## Al2S3 in I41md
PET-OMAD-S (machine-learned potential) results
G<sub>VRH</sub>: 21.11 GPa
polycrystalline Young's modulus (Hill): 51.54 GPa
elastic stiffness c11: 76.30 GPa
elastic stiffness c12: 14.07 GPa
elastic stiffness c13: 12.75 GPa
elastic stiffness c33: 50.34 GPa

## Nb<sub>2</sub>Ru<sub>3</sub>Sn<sub>2</sub> in R3m
PET-OMAD-S (machine-learned potential) results
G<sub>VRH</sub>: 78.09 GPa
polycrystalline Young's modulus (Hill): 206.4 GPa
elastic stiffness c11: 305.3 GPa
elastic stiffness c12: 144.0 GPa
elastic stiffness c13: 134.7 GPa
elastic stiffness c33: 296.8 GPa

## In<sub>6</sub>Rh<sub>4</sub>Sc<sub>3</sub>Zr<sub>3</sub> in Amm2
MACE-MPA-0 (machine-learned potential) results
G<sub>VRH</sub>: 41.77 GPa
polycrystalline Young's modulus (Hill): 108.8 GPa
ν<sub>H</sub>: 0.302
polycrystalline longitudinal elastic wave velocity v<sub>l</sub>: 4.353 km s⁻¹
isotropic aggregate V<sub>S</sub>: 2.317 km s⁻¹
Debye temperature from elastic constants: 283.3 K

## PtRh<sub>4</sub> in R-3m
PET-OMat-S (machine-learned potential) results
G<sub>VRH</sub>: 121.2 GPa
polycrystalline Young's modulus (Hill): 312.0 GPa
elastic stiffness c11: 424.6 GPa
elastic stiffness c12: 165.7 GPa
elastic stiffness c13: 143.9 GPa
elastic stiffness c33: 437.5 GPa